[DFT-r2SCAN] interstitial oxygen in amorphous InGaZnO₄, O_a–O_b peroxo species when q = 0, r(O_a–Zn) = 1.94 Å, r(O_a–In) = 2.19 Å, r(O_b–In) = 2.16, 2.20, 2.30 Å (remark: a learned potential made the glass; not checked against measurements, and a related check on crystals missed; a single hole may be bound too weakly; one site in one model): (-1/0) defect level below the bottom of the conduction band = 0.46 eV, (-2/-1) defect level below the bottom of the conduction band = 0.72 eV, (-1/0) defect level above the top of the valence band = 0.97 eV, (-2/-1) defect level above the top of the valence band = 0.72 eV